DFT results

r²SCAN0 gives CdZnSnSe4 (cadmium zinc tin selenide) in No. 82 an atomic volume of 27.2 Å^3/atom. r²SCAN+rVV10 predicts that Pt3Au2 in P-3m1 (+3% biaxial strain in the (11-20) plane, other dimensions held) has a density of states within about 0.2 eV of the Fermi energy of 0.921 states/eV per atom. PBEsol predicts that Fr2CdH4 (francium cadmium hydride) in No. 139 (+3.6% [001]/[110] shear strain) has a calculated band gap of 1.32 eV. r2SCAN predicts that ordered AlP0.4As0.2Sb0.4 in No. 160 has a mass density of 3.510 g/cm³, a mean nearest-neighbour (NN) spacing of 2.467 Å, a lattice constant a of 4.095 Å and an Al-site bond length averaged over the 4 nearest neighbours of 2.514 Å. HISS predicts that RbCdIrBrCl5 in No. 1 has an atomic volume of 30.6 Å^3/atom. r2SCAN predicts that In2Al4P5As in No. 156 (lattice fixed to that of Ga2Al4P5As) has a mean nearest-neighbour (NN) spacing of 2.339 Å and an In-site bond length averaged over the 4 nearest neighbours of 2.461 Å. HISS gives the Pt-Pd-Pb compound PtPdPb4 in No. 123 a density of states within about 0.2 eV of the Fermi energy of 0.385 states/eV per atom. PBEsol predicts that LiVF6 (lithium vanadium fluoride) in No. 12 ([001] axis strained uniaxially by -2.4%) has an atomic volume of 13.2 Å^3/atom.